Computed values

Formula & Space group & System & Theory & Remark & Result \\
\hline
aqueous reaction of H$_{3}$PO$_{4}$ with B(OH)$_{2}$-OSi(OH)$_{3}$ (a model cluster for borosilicate glass) that breaks the B–O bond & - & 1 M etchant, 2 more waters treated explicitly, associative channel & LC-ωPBE-D3(BJ)/SMD//B3LYP-D4 & this method missed its lab check & Gibbs energy change ΔG for forming the prereaction complex from the separated reactants at 25 °C 14.7 kJ/mol; relative Gibbs energy of TS1 (B-O formation, 25 °C, separated reactants taken as zero) 33.0 kJ/mol; ΔG(INT1, adduct) at 25 °C relative to separated reactants 22.0 kJ/mol; ΔG(separated reactants → adduct Int2) at 25 °C 41.2 kJ/mol; Gibbs free energy of TS3 (B-O bond cleavage) relative to the separated reactants at 25 °C 54.1 kJ/mol; ΔG$_{PC}$ relative to isolated reactants (T = 25 °C) 30.8 kJ/mol \\
Be-doped GaAs (F-43m, 6.25% of Ga sites substituted, 1.4×10²¹ cm⁻³) & - & periodic dopants in charge state q = 0, undoped lattice parameters from r2SCAN, w/o SOC & LAK on r2SCAN geometries & the same calculation in HSE06 missed its lab check & calculated change in E$_{g}$ with doping (host-like valence edge to host-like conduction edge) 0.046 eV \\
SrNbO$_{3}$ & Pnma & r2SCAN-optimized geometry with lattice parameters a < c < b & r2SCAN + spin-orbit coupling + Boltzmann transport with a constant mean free path & the same calculation in r2SCAN missed its lab check & ordinary Hall coefficient R$_{0}$ at 295 K in a weak field parallel to a (negative for electron-like carriers) -3.08 ×10⁻¹⁰ m³/C; low-field Hall coefficient R$_{0}$ for H ∥ b at T = 295 K -3.24 ×10⁻¹⁰ m³/C; ordinary Hall coefficient R$_{0}$ in the low-field limit (T = 295 K, H ∥ c, negative for electrons) -3.07 ×10⁻¹⁰ m³/C; 295 K ordinary Hall coeff. (low field, avg. over directions, − for electrons, + for holes) -3.13 ×10⁻¹⁰ m³/C \\
GeCl$_{4}$ on α-quartz SiO$_{2}$(0001) with 9.7 geminal silanols per nm² & - & adsorbed without dissociation, 0.70/nm² & RPBE-D3//r2SCAN+rVV10 & the same calculation in r2SCAN+rVV10 missed its lab check & adsorption energy (negative if bound) -0.34 eV \\